Calculated properties

MnCaSrSe$_{3}$ (space group Cmcm, orthorhombic) by r²SCAN+rVV10 => largest spin magnetic moment in an atom-centered sphere 4.12 Bohr magnetons
VNiSe$_{2}$ (space group P2$_{1}$/c, monoclinic) by r²SCAN+rVV10 => largest spin magnetic moment in an atom-centered sphere 1.21 Bohr magnetons, E(best non-AM order) − E(best AM order) -19 meV per magnetic atom
Mn$_{4}$AsP$_{3}$ (space group Pmm2, orthorhombic) by DFT (r2SCAN) => largest spin magnetic moment in an atom-centered sphere 3.26 Bohr magnetons, E(best non-AM order) − E(best AM order) -24 meV per magnetic atom
AlFeNb (space group Imma, orthorhombic) by DFT (r2SCAN) => largest spin magnetic moment in an atom-centered sphere 2.36 Bohr magnetons, E(best non-AM order) − E(best AM order) -172 meV per magnetic atom